First-principles data

formula, system, theory, remark, result
interstitial F at the asymmetric 70° grain boundary (10 -6 -4 1)/(8 -6 -2 -9) in hcp Ru, "site ranked 11 of 79 from the most stable by a learned potential, 0.99 solute atoms per nm²", LAK + Landauer transport, the same calculation in r2SCAN missed its lab check on pure metals' clean boundaries, specific resistance added to the clean boundary's 0.099 fΩ m²; specific resistance 0.864 fΩ m²; mean electron reflection probability (incident from the (10 -6 -4 1) grain) 55.0 %; mean electron reflection probability (incident from the (8 -6 -2 -9) grain) 60.4 %; Landauer conductance per area 0.6681 ×10¹⁵ S/m²
sulfur at a coherent Σ3 (111)[1-10] twin boundary in face-centered cubic rhodium, "substituted for Rh, areal solute concentration 5.33 atoms/nm²", r²SCAN + Landauer transport, this method missed its lab check on pure metals' clean boundaries; may not be converged, specific resistance added to the clean boundary's 0.39 fΩ m²; specific resistance 0.463 fΩ m²; mean electron reflection probability 50.7 %; Landauer conductance per area 1.094 ×10¹⁵ S/m²
"N solute occupying an interstitial site at a Σ75 (3 -4 0)/(2 -11 10) asymmetric boundary in bcc Mo, θ = 52.2°", "site ranked 1 of 147 by stability with a machine-learned interatomic potential (1 = most stable), 0.67 solute atoms/nm²", PBEsol + Landauer transport, the same calculation in r2SCAN missed its lab check on pure metals' clean boundaries, specific resistance added to the clean boundary's 0.023 fΩ m²; specific resistance 0.929 fΩ m²; mean electron reflection probability (incident from the (3 -4 0) grain) 53.4 %; mean electron reflection probability (incident from the (2 -11 10) grain) 52.7 %; Landauer conductance per area 0.5708 ×10¹⁵ S/m²
C at the asymmetric Σ75 52.2° GB with planes (3 -4 0)/(2 -11 10) in face-centred cubic Ir, "minimum-energy arrangement found, solute density 1.8 atoms nm⁻²", r²SCAN + Landauer transport, this method missed its lab check on pure metals' clean boundaries, specific resistance added to the clean boundary's 0.024 fΩ m²; specific resistance 0.611 fΩ m²; mean electron reflection probability (incident from the (3 -4 0) grain) 55.6 %; mean electron reflection probability (incident from the (2 -11 10) grain) 55.0 %; Landauer conductance per area 0.9050 ×10¹⁵ S/m²
Ru at the Σ5 (310)[001] symmetric tilt grain boundary in fcc Cu, "substituting for Cu, 1.24 solute atoms per nm²", r²SCAN + Landauer transport, this method missed its lab check on pure metals' clean boundaries; what a magnetic solute adds depends strongly on the functional; the functionals differ on the solute's moment; may not be converged, specific resistance added to the clean boundary's 0.118 fΩ m²; specific resistance 0.271 fΩ m²; mean electron reflection probability 23.6 %; Landauer conductance per area 0.8736 ×10¹⁵ S/m²
Cl substituting for Ni at the Σ3 (112)[1-10] symmetric tilt grain boundary in CsCl-type NiAl, 1.24 solute atoms per nm², r²SCAN + Landauer transport, this method missed its lab check on pure metals' clean boundaries, specific resistance added to the clean boundary's 0.201 fΩ m²; specific resistance 0.491 fΩ m²; mean electron reflection probability 33.9 %; Landauer conductance per area 0.6913 ×10¹⁵ S/m²
interstitial O at the (101) twin boundary of C54-TiSi2, "2.49 solute atoms per square nanometre, a-axis shortest, c-axis longest", PBEsol + Landauer transport, the same calculation in r2SCAN missed its lab check on pure metals' clean boundaries; may not be converged, specific resistance added to the clean boundary's 0.363 fΩ m²; specific resistance 1.33 fΩ m²; mean electron reflection probability 46.2 %; Landauer conductance per area 0.3463 ×10¹⁵ S/m²
Σ7 (321) symmetric tilt boundary about [-111] in CsCl-type RuAl with silicon in place of ruthenium, 3.0 solute atoms/nm², PBEsol + Landauer transport, the same calculation in r2SCAN missed its lab check on pure metals' clean boundaries; the solute changed the boundary's structure; may not be converged, specific resistance added to the clean boundary's 0.63 fΩ m²; specific resistance 1.70 fΩ m²; mean electron reflection probability 70.0 %; Landauer conductance per area 0.4112 ×10¹⁵ S/m²
Si substituting for Ni at the (111) twin boundary in MnP-type NiSi, 2.63 solute atoms per nm², LAK + Landauer transport, the same calculation in r2SCAN missed its lab check on pure metals' clean boundaries; may not be converged, specific resistance added to the clean boundary's 0.1 fΩ m²; specific resistance 1.73 fΩ m²; mean electron reflection probability 51.2 %; Landauer conductance per area 0.2963 ×10¹⁵ S/m²